Computed values

WPt2 in Immm | r2SCAN + spin-orbit coupling (remark: not checked against measurements) | Fermi surface area summed over both spins 32.6 Å⁻² | mean Fermi velocity 6.28 ×10⁵ m/s | density of states at the Fermi level 0.569 states/(eV atom)